Computed values

When BaNi2As2 (space group P4/mmm) is calculated with r2SCAN, the D_calc is 6.76 g/cc, the energy relative to competing phases is 80 meV per atom, the cohesion energy is 4.08 eV per atom and the electronic density of states at the Fermi level N(E_F) is 0.37 per eV per atom. When Zn3(PO4)2 (space group P1) is calculated with r2SCAN+rVV10, the D_calc is 4.52 g/cc and the cohesion energy is 4.85 eV per atom. Measurements on Zn3(PO4)2 (monoclinic) find a density of 4 g/cm³ (288 K). We ran r2SCAN on LaTh3N5 (space group Cm) and found that its D_calc is 8.72 g/cc, its energy relative to competing phases is 49 meV per atom and its cohesion energy is 6.79 eV per atom. We ran r2SCAN on cubic Laves phase HfW2 and found that its D_calc is 16.61 g/cc, its energy relative to competing phases is -166 meV per atom, its cohesion energy is 7.60 eV per atom and its electronic density of states at the Fermi level N(E_F) is 0.36 per eV per atom. When it is measured, the density is 17.03 g/cm³ (Cu2Mg type). We ran r2SCAN on Th3GeO8 (space group I-42m) and found that its D_calc is 8.75 g/cc, its energy relative to competing phases is 74 meV per atom and its cohesion energy is 7.23 eV per atom. We ran r2SCAN on VRh (space group Cmmm) and found that its D_calc is 9.51 g/cc, its energy relative to competing phases is -43 meV per atom, its cohesion energy is 5.50 eV per atom and its electronic density of states at the Fermi level N(E_F) is 0.46 per eV per atom. We ran r2SCAN+U on Ca3CoScO6 (space group R-3c) and found that its D_calc is 4.19 g/cc and its energy relative to competing phases is -19 meV per atom. When PtGa (space group Pm-3m) is calculated with r2SCAN, the D_calc is 14.82 g/cc, the cohesion energy is 4.75 eV per atom and the electronic density of states at the Fermi level N(E_F) is 0.345 per eV per atom. When Li2BaGeS4 (space group I-42m) is calculated with r2SCAN+rVV10, the D_calc is 3.28 g/cc, the energy relative to competing phases is -24 meV per atom and the cohesion energy is 4.19 eV per atom. In experiments on Li2BaGeS4 (I-42m), the density is 3.303 g/cm³ (tetragonal, X-ray density). We ran r2SCAN+rVV10 on La2P (space group Fm-3m) and found that its D_calc is 5.93 g/cc, its energy relative to competing phases is 125 meV per atom, its cohesion energy is 5.09 eV per atom and its electronic density of states at the Fermi level N(E_F) is 0.60 per eV per atom. When Ho3Ru2Pt (space group P-3m1) is calculated with PBEsol, the D_calc is 13.07 g/cc and the electronic density of states at the Fermi level N(E_F) is 0.37 per eV per atom. When ErNbRu2 (space group Fm-3m) is calculated with PBEsol, the D_calc is 11.56 g/cc and the electronic density of states at the Fermi level N(E_F) is 0.18 per eV per atom. When Bi2(SO4)3 (space group R-3) is calculated with r2SCAN, the D_calc is 4.07 g/cc, the energy relative to competing phases is 25 meV per atom and the cohesion energy is 4.24 eV per atom. As measured, Bi2(SO4)3 (phase not stated) has a density of 5.08 g/cm³. We ran r2SCAN+D4 on HgWO4 (space group C2/c) and found that its D_calc is 9.19 g/cc and its energy relative to competing phases is 6 meV per atom. When HgWO4 (C2/c) is measured, the density is 9.212 g/cm³ (monoclinic). We ran PBE on CaAuAs (space group P63/mmc) and found that its D_calc is 7.53 g/cc, its energy relative to competing phases is -117 meV per atom, its cohesion energy is 3.52 eV per atom and its electronic density of states at the Fermi level N(E_F) is 0.04 per eV per atom. When Pt2Te3 (space group Pmmn) is calculated with r2SCAN+D4, the D_calc is 8.94 g/cc, the energy relative to competing phases is 219 meV per atom and the electronic density of states at the Fermi level N(E_F) is 0.24 per eV per atom. We ran r2SCAN on TiV2Fe5Ge2 (space group R-3m) and found that its D_calc is 7.88 g/cc, its energy relative to competing phases is 100 meV per atom, its cohesion energy is 4.69 eV per atom and its electronic density of states at the Fermi level N(E_F) is 0.49 per eV per atom. When Ho2NiBi4 (space group P-4m2) is calculated with r2SCAN, the D_calc is 10.88 g/cc, the energy relative to competing phases is 63 meV per atom and the electronic density of states at the Fermi level N(E_F) is 0.44 per eV per atom. We ran r2SCAN on YAlSi (space group Cmcm) and found that its D_calc is 4.07 g/cc, its energy relative to competing phases is -12 meV per atom, its cohesion energy is 4.80 eV per atom and its electronic density of states at the Fermi level N(E_F) is 0.28 per eV per atom. We ran PBEsol on LaRh (space group Cmcm) and found that its D_calc is 8.88 g/cc and its electronic density of states at the Fermi level N(E_F) is 0.45 per eV per atom. When Hf6Hg4C5 (space group P-3m1) is calculated with r2SCAN, the D_calc is 13.44 g/cc, the energy relative to competing phases is 24 meV per atom, the cohesion energy is 5.96 eV per atom and the electronic density of states at the Fermi level N(E_F) is 0.35 per eV per atom. When K6Gd4O9 (space group C2/m) is calculated with r2SCAN, the D_calc is 5.07 g/cc, the energy relative to competing phases is 31 meV per atom and the cohesion energy is 5.07 eV per atom. When MnP-type VAs (no spin) is calculated with r2SCAN, the D_calc is 6.90 g/cc, the cohesion energy is 4.34 eV per atom and the electronic density of states at the Fermi level N(E_F) is 0.407 per eV per atom. In experiments on VAs (Pnma), the density is 6.28 g/cm³. We ran r2SCAN on Hf2TiSeS5 (space group R-3m) and found that its D_calc is 5.14 g/cc, its energy relative to competing phases is 13 meV per atom, its cohesion energy is 5.51 eV per atom and its electronic density of states at the Fermi level N(E_F) is 0.02 per eV per atom.